Formula & Case & Functional & Remark & Result \\
\hline
α-cristobalite SiO$_{2}$(101) at a single-silanol coverage of 4.9 groups/nm² & etch step (*O)3Si(SH) + HF(g) → (*O)2SiF(SH) + *OH (HF breaking the Si-O back bond), simulation cell of 1.63 nm² & HSE06-D3(BJ)//r²SCAN+rVV10 & not checked against measurements & adsorption energy before reaction (negative if bound) -0.53 eV; reaction energy (from the separated reactants to the product) 0.64 eV; reaction energy (from the separated reactants to the product, at the best site found) -0.30 eV \\
uncovered monoclinic HfO$_{2}$ (001) & etch step CH3F(g) → CH3 (on 1 O) + F (on 2 Hf) (CH3F breaking its C-F bond), surface area of 1.06 nm² per cell & r²SCAN+rVV10 & not checked against measurements; the surface is metastable, as it has a lower form & adsorption energy before reaction (negative if bound) -0.95 eV; reaction energy (from the separated reactants to the product) -2.81 eV \\
Si(001)-(2×1):H surface, apart from the reacting sites & reaction GeH4(g) → GeH3* + H* (dissociative adsorption; GeH3 goes to the Ge atom and H to the Si atom) at the two atoms of one dimer (bare Si and bare Ge), A = 2.36 nm² per surface cell & RPBE//r²SCAN+rVV10 & not checked against measurements & adsorption energy before reaction (negative if bound) 0.00 eV; reaction energy (from the separated reactants to the product) -1.60 eV \\
bare germanium (001) wafer surface, 2×1 reconstructed & reaction PH3(g) → PH2* + H* (dissociative adsorption) at neighbouring atoms of two dimers in one row (bare Ge and bare Ge), A = 2.56 nm² per surface cell & RPBE//r²SCAN+rVV10 & not checked against measurements & adsorption energy before reaction (negative if bound) -0.40 eV; reaction energy (from the separated reactants to the product) -0.62 eV \\
F-terminated Si(100)-(2×1), one F per dimer atom & etch step F2(g) → F (on a further Si and a further Si) + F (on a further Si), with the surface's Si-Si parted (the first reaction of F2 near the Si-Si back bond of (*Si)SiF3; once the site has reacted with 2 F2; Ge in place of one of the site's Si neighbours), surface area of 1.18 nm² per cell & r²SCAN+rVV10 & not checked against measurements & adsorption energy before reaction (negative if bound) -0.16 eV \\
H-covered GaN(0001) surface & reaction NH3(g) + H* → NH2* + H2(g) (exchange with a surface group; the molecule's H atom bonds to the surface group's H atom, and the rest of the molecule stays on the surface) at a surface Ga atom, three out of four top-layer atoms carry H, 1.05 nm² simulation cell & HSE06-D3(BJ)//r²SCAN+rVV10 & not checked against measurements & adsorption energy before reaction (negative if bound) -2.00 eV; reaction energy (from the separated reactants to the separated products) -0.39 eV; reaction energy (from the separated reactants to the adsorbed products, before desorption) -0.62 eV; desorption energy of the gaseous product 0.24 eV \\
otherwise H-covered 4H-SiC(11-20) & reaction SiHCl3(g) → SiHCl2* + Cl* (dissociative adsorption; SiHCl2 goes to the C atom and Cl to the Si atom) at two bonded surface atoms (bare Si and bare C), 1.07 nm² cell & r²SCAN+rVV10 & not checked against measurements & adsorption energy before reaction (negative if bound) -0.50 eV; reaction energy (from the separated reactants to the product) -2.41 eV \\
unpassivated Rh(111) surface & reaction AlMe3 → AlMe2* + Me* (dissociative adsorption), A = 0.99 nm² per surface cell & r²SCAN+rVV10 & not checked against measurements; r2SCAN+rVV10's magnetism here may be an artefact & adsorption energy before reaction (negative if bound) -2.60 eV; reaction energy (from the separated reactants to the product) -2.62 eV \\
a-Si$_{3}$N$_{4}$ with 4.3 NH$_{2}$/nm² and 4.3 NH/nm² & etch step (*N)2(*NH)Si(NH2) + HF(g) → (*N)2SiF(NH2)···*NH2 (HF adding across the Si-N back bond (to *NH)), at the Si that starts bonded to N at 1.71, N at 1.71, N at 1.81 and N at 1.85 Å, 1.16 nm² cell & RPBE//r²SCAN+rVV10 & not checked against measurements; one patch of a glass that a learned potential made; one site of one small amorphous model; the surface is metastable, as it has a lower form & adsorption energy before reaction (negative if bound) -0.57 eV \\
amorphous InGaZnO$_{4}$ with 6.9 OH/nm² & reaction O-H* + Ta(NtBu)(NEt2)3 → O-Ta(NtBu)(NEt2)2* + HNEt2 (first ligand exchange), A = 1.16 nm² per surface cell & RPBE//r²SCAN+rVV10 & not checked against measurements; one patch of a glass that a learned potential made & adsorption energy before reaction (negative if bound) 1.13 eV; reaction energy (from the separated reactants to the separated products) -0.36 eV; reaction energy (from the separated reactants to the separated products, at the best site found) -0.60 eV; reaction energy (from the separated reactants to the adsorbed products, before desorption) 1.55 eV \\
bare AlN(10$\bar{1}$0) surface & reaction SiH4(g) → SiH3* + H* (dissociative adsorption; SiH3 goes to the N atom and H to the Al atom) at two bonded surface atoms (bare Al and bare N), A = 1.23 nm² per surface cell & ωB97M-V//r²SCAN+rVV10 & not checked against measurements & adsorption energy before reaction (negative if bound) -0.55 eV; reaction energy (from the separated reactants to the product) -2.61 eV \\
hydroxylated rutile-SnO$_{2}$(110) carrying 4.7 terminal OH nm⁻² and 4.7 bridging OH nm⁻² & reaction O-H* + SiMe3(NMe2) → O-SiMe3* + HNMe2 (first ligand exchange), A = 1.29 nm² per surface cell & HSE06-D3(BJ)//r²SCAN+rVV10 & not checked against measurements; sensitive to the slab's thickness & adsorption energy before reaction (negative if bound) -0.82 eV; reaction energy (from the separated reactants to the separated products) -0.89 eV; reaction energy (from the separated reactants to the adsorbed products, before desorption) -1.03 eV; desorption energy of the gaseous product 0.14 eV \\
bare bixbyite In2O3(111) & reaction SiMe3(NMe2) → SiMe3* + NMe2* (dissociative adsorption), A = 1.78 nm² per surface cell & RPBE//r²SCAN+rVV10 & not checked against measurements & adsorption energy before reaction (negative if bound) 0.34 eV; reaction energy (from the separated reactants to the product) -0.21 eV; reaction energy (from the separated reactants to the product, at the best site found) -0.54 eV \\
adsorbate-free β-Ga$_{2}$O$_{3}$(010) & reaction SiMe3(NMe2) → SiMe3* + NMe2* (dissociative adsorption), A = 1.37 nm² per surface cell & rev-vdW-DF2//r²SCAN+rVV10 & not checked against measurements & adsorption energy before reaction (negative if bound) -1.76 eV; reaction energy (from the separated reactants to the product) -3.01 eV \\
Si(001)-2×1 with H background coverage around the reaction site and one P atom just beneath that site & reaction Ge2H6(g) → GeH3* + GeH3* (dissociative adsorption) at the two atoms of one dimer (bare Si and bare Si), A = 2.36 nm² per surface cell & r²SCAN+rVV10 & not checked against measurements & adsorption energy before reaction (negative if bound) -0.42 eV; reaction energy (from the separated reactants to the product) -1.70 eV \\
α-AlF3(01-12) at its sixfold site & ligand transfer F* + Hhfac → hfac* + HF, which hands hfac to a top Al atom (originally bonded to 6 F), 1.92 nm² cell & r²SCAN+rVV10 & not checked against measurements & adsorption energy before reaction (negative if bound) -1.89 eV; reaction energy (from the separated reactants to the separated products) -1.02 eV; reaction energy (from the separated reactants to the adsorbed products, before desorption) -2.19 eV; desorption energy of the gaseous product 1.17 eV; reaction energy (from the separated reactants to the separated products, in the surface's lowest form found) -1.24 eV \\